r2SCAN meta-GGA run on Rh [Fm-3m], cleavage through a sheet of Co on Rh sites in the (111) plane, 4.0 Co per nm² or 1 per 4 primitive cells of the plane, neutral cell, cut between atomic planes 2.19 Å apart (remark: r2SCAN probably overstates the clean faces' magnetism) finished: energy per unit area to pull the two half-crystals rigidly apart by 0.25 Å = 0.447 J m⁻², energy per unit area to pull the two half-crystals rigidly apart by 0.45 Å = 1.088 J m⁻², energy per unit area to pull the two half-crystals rigidly apart by 0.65 Å = 1.760 J m⁻², energy per unit area to pull the two half-crystals rigidly apart by 0.9 Å = 2.465 J m⁻², energy per unit area to pull the two half-crystals rigidly apart by 1.4 Å = 3.498 J m⁻², energy per unit area to pull the two half-crystals rigidly apart by 2.2 Å = 4.222 J m⁻²
r2SCAN meta-GGA run on N1 V1 [Fm3̄m, cubic], decohesion between adjacent (110) planes, separated between two adjacent mixed V–N layers, originally 1.45 Å apart (remark: in r2SCAN the structure is unstable, or nearly so, even before it's strained; r2SCAN probably overstates the clean faces' magnetism) finished: energy per unit area to pull the two half-crystals rigidly apart by 1.05 Å = 3.479 J m⁻², energy per unit area to pull the two half-crystals rigidly apart by 1.4 Å = 4.275 J m⁻², energy per unit area to pull the two half-crystals rigidly apart by 1.9 Å = 4.955 J m⁻², energy per unit area to pull the two half-crystals rigidly apart by 2.6 Å = 5.433 J m⁻², energy per unit area to pull the two half-crystals rigidly apart by 3.6 Å = 5.705 J m⁻², ideal work of separation (rigid, fully separated) = 5.810 J m⁻²